Crystal	Case	Functional	Remark	Result
low-density amorphous InGaZnO₄ (5.24 g/cm³)	O atom (neighbours Ga at 1.85 Å (which has 4 O), Zn at 1.87 Å (3 O), Zn at 1.99 Å (4 O)), quenched structure 3, no defects, broadening of 1 eV, energy axis shifted so the ZnO peak matches experiment	r²SCAN with a full core hole	such values missed their lab check; a learned potential made the glass	rising-edge energy at 0.25 Mb in the O K-edge absorption spectrum 532.04 eV; O K-edge XAS intensity-weighted average energy (IWAE, 528–548 eV) 538.65 eV; photon energy of the 1st of 2 absorption maxima at the oxygen K edge 535.2 eV; O K-edge photoabsorption peak location (no. 2 of 2) 539.1 eV
adlayer of TiCp on Al-terminated Al3Ti(110)	in-plane cell area 1.87 nm²	optB88-vdW//rev-vdW-DF2	not checked against measurements; the program warned about an electronic state	adlayer formation energy per adsorbate at 1.6/nm², with bulk Ti, gaseous CH₄ and gaseous H₂ as reference states 3.87 eV; adlayer formation energy per adsorbate at 3.7/nm², with bulk Ti, gaseous CH₄ and gaseous H₂ as reference states 4.08 eV; adlayer formation energy per adsorbate at 4.3/nm², with bulk Ti, gaseous CH₄ and gaseous H₂ as reference states 4.28 eV
a-Ta₂O₅	one Ar atom, bottleneck of one cell, ring = 5 Ta + 5 O, d(bottleneck center–nearest atom) = 1.99 Å in the unperturbed host, guest–host d_min = 2.47 Å for Ar···O	transition-state theory on r²SCAN+rVV10	not checked against measurements; a learned potential made the glass; bonds of the glass change; uncertain by an order of magnitude or more; a real film may be far more permeable	log10 of that cell's dilute-gas permeability in mol/(m s Pa) at 25 °C -69.7; log10 of that cell's dilute-gas permeability in mol/(m s Pa) at 200 °C -49.2; log10 of that cell's dilute-gas permeability in mol/(m s Pa) at 400 °C -38.9
cyclo[CH(SiH₂)CHCHCHCH]* to cyclo[CH(SiH)CHCHCHCH]* + H* over Ru/Si-terminated CsCl-type RuSi(110)	-	optB88-vdW//rev-vdW-DF2	the same calculation in rev-vdW-DF2 missed its lab check	barrier height from the adsorbed reactant to the transition state 0.54 eV
hydrogen transfer to the surface (CH₂* → CH* + H*) on Si-terminated CoSi₂(111) with an initial Si adatom density of 16.1 nm⁻²	in-plane cell area 1.12 nm²	rev-vdW-DF2	not checked against measurements	reaction energy for separately adsorbed reactants and products 0.59 eV
amorphous InGaZnO_x (In/Ga/Zn molar ratio 4/1/1)	O atom (bonded to 3 In and 1 Ga; 3.92 Å from the defect) at an O vacancy holding one H (charge -1; as H on metal; the missing O was bonded to 3 In and 1 Ga; nearest metals In at 1.6 Å, In at 1.7 Å, In at 2.5 Å, In at 3.3 Å and In at 3.4 Å)	r2SCAN	such values missed their lab check; a learned potential made the glass; it may ionize in a larger cell; metals trap two of the electrons, and in HSE06 such forms are almost never as stable as charge +1	NQCC C_Q for ¹⁷O 3.84 MHz; EFG tensor asymmetry 0.41
low quartz (silica)	As_Si-N_O complex, charge +1, spin 1/2, about C1 symmetry, nucleus: As with 3 O at 1.68 Å and 1 N at 1.76 Å, part of the defect, 1.76 Å from the atom with the most spin	r²SCAN on HSE06 geometries	the isotropic part lacks core polarization; in a test radical the isotropic part was over 25% off the all-electron value	⁷⁵As isotropic hfcc -102 MHz; ⁷⁵As anisotropic HFCC (A∥ − A_iso)/2 -3.69 MHz
Si(111) with CH₃ chemisorbed on all top-layer Si atoms, one per atom	F atom (bonded to Si of the surface) of reacted BF3 (split into CH3BF2 (with CH3 from the slab, with no bond to the surface) and F (on Si)), adsorbate coverage of 0.87 per nm²	PBEsol ΔSCF on r²SCAN+rVV10 geometries	its lab check passed, but had no case like this; other products may be lower	binding energy Eb of the fluorine 1s level with respect to the vacuum level of the surface without adsorbates (calibrated to one measured line) 689.54 eV